[HSE06 on r²SCAN+rVV10 geometries] wurtzite CaO with 1 Be for Ca in 16 formula units, stress-free (remark: not checked against measurements; the wurtzite cell's phonons weren't tested): energy relative to the rock-salt phase = 142.2 meV per formula unit